rigid-ion Morse (force field) predicts that titanium orthosilicate [Cmmm] has a lowest optical phonon at the zone centre (negative if imaginary) of 38.64 cm⁻¹.

PBE predicts that L12 Ag3Au has a volume of 18.0 Å³ per atom.

PET-MAD-S 1.6 (machine-learned potential) predicts that MoVC2 [R3m] has an elastic constant C44 of 46.29 GPa, a Poisson's ratio (Hill average) of 0.397, a longitudinal speed of sound in a polycrystal of 6.859 km/s, a transverse speed of sound in a polycrystal of 2.841 km/s and an elastic Debye temperature of 416.4 K.

PBEsol gives Sr5Pb3 [I4/mmm] a volume of 35.1 Å³ per atom.